Calculated properties

Compound; Space group; System; Theory; Result
SnRb2I6; Fm-3m, no. 225; -; r2SCAN; net magnetic moment 0.0 μB per atom
BiRbSiS4; P2_1/c, no. 14; -; HSE06; calculated least direct gap 2.95 eV
Zn3CdS4; P-43m, no. 215; -; r2SCAN+rVV10; "elongation of the equilibrium shape 1; flatness of the equilibrium shape 1; share of the equilibrium shape on its main form of face 98 %; mean surface energy of the equilibrium shape 0.649 J/m²; formation energy of a 5 nm particle -0.799 eV per atom; sphericity of the equilibrium shape 0.91"
(010)-oriented Ti5BaO11 surface; P2_1/c, no. 14; -; r2SCAN+rVV10; surface energy 1.3 J/m²
BiLaSb; P4/nmm, no. 129; -; r2SCAN+rVV10; formation energy -0.8 eV per atom
In7Zn8ScP8S8; P1, no. 1; -; HSE06; net magnetic moment 0.0 μB per atom
Cu4Al4TeO32S7; Cm, no. 8; -; r2SCANh; net magnetic moment 0.0 μB per atom
PdSr3Sb2; Pnma, no. 62; carriers: electrons; HSE06; least vertical distance from the electrons' band to the next, near its edge, in HSE06, up to 5 eV 0.00 eV
La3Pt4Al4; Immm; (011) surface; r2SCAN; adsorption energy of whole H2S in r2SCAN -0.62 eV
Sn2Ca6O; Fm-3m, no. 225; -; QSGW; least direct gap by QSGW 1.08 eV
CdBeS2; I-42d; -; r2SCAN+rVV10; "density 4.09 g/cm³; energy above competing phases 29 meV/atom; cohesive energy 3.82 eV/atom"
Hf3Te2; I4/mmm, no. 139; scheme: MBD-FI, parts: layers; HSE06+TS (on r2SCAN+D4's structures); exfoliation energy in HSE06+TS 52.2 meV/Å²